Calculated properties

LaAlSeS (space group Pm, no. 6), +1.6% (001) biaxial strain, out-of-plane dimension fixed by TASK -> theoretical Eg 1.1 eV
C49 HfSi₂, at p = 4 GPa by HSE06 hybrid DFT -> density of electronic states g(E) within roughly 0.2 eV on either side of the Fermi level 0.223 states/eV per atom
Ge₃Se₅O (space group P1, no. 1) by DFT (PBEsol) -> longitudinal sound speed in the polycrystalline material 3.074 km s⁻¹, aggregate shear-wave velocity VS 1.777 km s⁻¹, Debye temperature (elastic) 202.6 K
Hf₄Si₃GeS₄ (space group I4̄2m, no. 121) by rVV10 -> compression modulus 127 GPa